{"formula": "Ca7H12Cl2", "sg": "#174", "xc": "DFT-r2SCAN", "mean atoms-in-molecules (AIM) basin volume for Ca [Å^3]": 13.1, "mean atoms-in-molecules (AIM) basin volume for H [Å^3]": 10.9, "mean atoms-in-molecules (AIM) basin volume for Cl [Å^3]": 25.9}